Q: What does DFT-r2SCAN give for a (0001)-oriented surface of SrPdCuAl (R3m) (outermost layer Sr, subsurface Pd)?
A: The E_vac − EF is 3.04 eV.

Q: What does r²SCAN+rVV10 give for the (110) surface of BaPtAs (P213) (ending in Ba over BaPtAs)?
A: The E_vac − EF is 2.12 eV.

Task: estimate the DFT-r2SCAN result for the (10-11) surface of CoNi4 (R-3m) (ending in half a plane of Co over Ni).
Answer: E_vac − EF 4.58 eV

Q: What does DFT-r2SCAN give for a (0001)-oriented surface of FeTa₃S₆ (P6₃22) (outermost layer Fe, subsurface 3 S)?
A: The E_vac − EF is 3.03 eV.

Q: What does DFT-r2SCAN give for a (0001)-oriented surface of ordered ScMg₀.₅Zn₁.₅ (P3̄m1) (outermost layer half a layer of Mg, subsurface Zn)?
A: The E_vac − EF is 3.86 eV.

Q: What does DFT-r2SCAN give for the (100) surface of NbV2O7 (Pa-3) (ending in O over V)?
A: The E_vac − EF is 5.75 eV.

Q: What does DFT-r2SCAN give for a (001)-oriented surface of Ca₄ScZn₅ (P4/mmm) (outermost layer Zn, subsurface Ca, Zn, Ca and Zn)?
A: The E_vac − EF is 3.85 eV.

Q: What does DFT-r2SCAN give for a (111)-oriented surface of Hf₂Ga₃ (Fdd2) (outermost layer HfGa, subsurface Hf)?
A: The E_vac − EF is 4.26 eV.

Task: estimate the DFT-r2SCAN result for a (010)-oriented surface of V₄C₃ (Cmmm) (outermost layer V₂C, subsurface V₂C₂).
Answer: E_vac − EF 4.40 eV

Task: estimate the DFT-r2SCAN result for a (112̄1)-oriented surface of TbRhIn (P6̄2m) (outermost layer 2 Rh, subsurface 2 Tb).
Answer: E_vac − EF 3.65 eV

Task: estimate the DFT-r2SCAN result for the (001) surface of D023 MnPd3 (I4/mmm) (ending in 2 Pd over MnPd).
Answer: E_vac − EF 4.97 eV

Q: What does DFT-r2SCAN give for a (0001)-oriented surface of Ba₃CaIr₂O₉ (P3̄m1) (outermost layer Ba, subsurface 3 O)?
A: The E_vac − EF is 3.82 eV.

Task: estimate the DFT-r2SCAN result for a (001)-oriented surface of Mg₂Cu (Fddd) (outermost layer Mg, subsurface 2 Cu).
Answer: E_vac − EF 3.78 eV

Q: What does DFT-r2SCAN give for a (010)-oriented surface of Ho₂FeC₄ (Ibam) (outermost layer Ho, subsurface C)?
A: The E_vac − EF is 2.37 eV.

Task: estimate the DFT-r2SCAN result for the (101) surface of ZrMn4Al8 (I4/mmm) (ending in half a plane of Al over Al and Mn2Al2).
Answer: E_vac − EF 4.26 eV

Q: What does DFT-r2SCAN give for a (100)-oriented surface of MgCu2-type LaAl₂ (outermost layer La, subsurface 2 Al)?
A: The E_vac − EF is 2.63 eV.

Q: What does DFT-r2SCAN give for the (0001) surface of Ti4Al2CN (P-3m1) (ending in Al over Ti and N)?
A: The E_vac − EF is 3.99 eV.

Q: What does DFT-r2SCAN give for a (100)-oriented surface of CrGa₄ (Im3̄m) (outermost layer Cr, subsurface 4 Ga)?
A: The E_vac − EF is 2.52 eV.

Task: estimate the DFT-r2SCAN result for a (110)-oriented surface of MgSi₂₃ (Pm3̄n) (outermost layer 2 Si, subsurface 2 Si, Si and Si).
Answer: E_vac − EF 4.49 eV

Q: What does DFT-r2SCAN give for the (101) surface of Sc2Ti2SbAs (I4mm) (ending in Ti over Sc)?
A: The E_vac − EF is 3.22 eV.

Q: What does DFT-r2SCAN give for a (110)-oriented surface of Zr₄CN (I4₁md) (outermost layer 2 Zr, subsurface CN)?
A: The E_vac − EF is 3.14 eV.

Task: estimate the DFT-r2SCAN result for a (001)-oriented surface of Ca₂AuGa₇ (P4mm) (outermost layer Ga, subsurface 2 Ga, Ga, Ca and Au).
Answer: E_vac − EF 4.61 eV

Task: estimate the DFT-r2SCAN result for the (20-21) surface of MnPdSi (P-62m) (ending in Pd over MnSi).
Answer: E_vac − EF 4.56 eV

Task: estimate the DFT-r2SCAN result for the (0001) surface of MgZr2N (R-3m) (ending in Zr over N).
Answer: E_vac − EF 4.47 eV

Q: What does DFT-r2SCAN give for a (100)-oriented surface of MnFe₅ (Amm2) (outermost layer MnFe₂, subsurface 3 Fe)?
A: The E_vac − EF is 4.69 eV.

In experiments on V2O3 (R-3c), the work function is 4.9 eV (average for clean surface).
Task: estimate the DFT-r2SCAN result for the (01-12) surface of corundum-type V2O3 (R-3c) (ending in O over V).
Answer: E_vac − EF 3.88 eV

Task: estimate the DFT-r2SCAN result for the (0001) surface of GaGeO3 (P-31m) (ending in Ge over 3 O).
Answer: E_vac − EF 5.41 eV

Q: What does DFT-r2SCAN give for a (112̄0)-oriented surface of LaMgPd (P6̄2m) (outermost layer 2 Mg, subsurface 3 Pd)?
A: The E_vac − EF is 3.31 eV.

Q: What does DFT-r2SCAN give for a (110)-oriented surface of Ni₂ZnGe (Fm3̄m) (outermost layer Ni₂ZnGe, subsurface Ni₂ZnGe)?
A: The E_vac − EF is 4.79 eV.

Task: estimate the DFT-r2SCAN result for a (100)-oriented surface of RhBe (Pm3̄m) (outermost layer Rh, subsurface Be).
Answer: E_vac − EF 4.28 eV

Q: What does DFT-r2SCAN give for a (101)-oriented surface of ScPd₂In₄ (P4/mmm) (outermost layer half a layer of Sc, subsurface In)?
A: The E_vac − EF is 3.76 eV.

Task: estimate the DFT-r2SCAN result for a (010)-oriented surface of LaMnSi₂ (Cmcm) (outermost layer half a layer of La, subsurface Si).
Answer: E_vac − EF 2.29 eV